At the rev-vdW-DF2//r²SCAN+rVV10 level, tetrakis(tert-butoxo)hafnium adsorbed on a full inhibitor layer of acetic acid (bound by AcOH + OH* → C2H3O2* + H2O; 3.4 per nm²), less one molecule per cell, on a-SiO₂ with an OH site density of 4.1 sites/nm² (cell footprint 1.45 nm²) (remark: not checked against measurements; one patch of a glass that a learned potential made; the slab has a lower form) shows a non-dissociative adsorption energy (negative if bound) of -0.92 eV.